{"compound": "hexagonal Ti₃Sn", "system": "As_Sn center, 1 in 6", "method": "PET-OMAD-S (machine-learned potential)", "substitutional energy [eV]": -0.6}
{"compound": "MgCu₂SiS₂Se₂", "space_group": "#42", "system": "Sb_Si center, 1 in 4", "method": "r2SCAN", "substitutional energy [eV]": 2.2}
{"compound": "Ti₂Nb₅Mo", "space_group": "#139", "system": "Hf_Nb center (14-fold site), 1 in 20", "method": "PBEsol", "substitutional energy [eV]": 0.1}
{"compound": "LaIr", "space_group": "#194", "system": "Ba_La center, 1 in 16", "method": "PBEsol", "substitutional energy [eV]": 1.7}
{"compound": "Ca2Au3Ga4Al", "space_group": "C222", "system": "Ge substituting for Ga (site 2 of 3), 1 in 12", "method": "PET-OMAD-S (machine-learned potential)", "substitutional energy [eV]": 0.3}
{"compound": "WTiMo₂S₈", "space_group": "#25", "system": "Sb_Mo center (site 2 of 2), 1 in 4", "method": "optB88-vdW", "remark": "doubtful: it includes the strain energy of another functional's geometry", "substitutional energy [eV]": 4.5}
{"compound": "Al₇PAs₆", "space_group": "#8", "system": "Si_As center (site 6 of 6), 1 in 18", "method": "PBEsol", "substitutional energy [eV]": 2.2}
{"compound": "D022 TiAl₃", "space_group": "#139", "system": "W_Ti center, 1 in 9", "method": "SOGGA", "substitutional energy [eV]": 0.8}